Computed values

substrate-free film of 6 cation layers cut parallel to (0001) from a wurtzite-type AlN crystal (P63mc), 2×2 cell, with 1 × (Cl⁻ added on the positive face and H⁺ added on the negative face) per 33 Å² cell, faces named by its polarization as cut | r2SCAN+rVV10 (remark: not checked against measurements; the film left that phase as it relaxed, and what it became depends on the search) | excess stress per surface in the direction of the 6.20 Å cell edge (positive values tensile) -2.32 N/m | excess in-plane normal force per unit width per face perpendicular to the 6.20 Å cell edge (positive in tension) -1.62 N/m | unsigned excess shear stress τ per film face along the cell's 6.20 Å side 0.00 N/m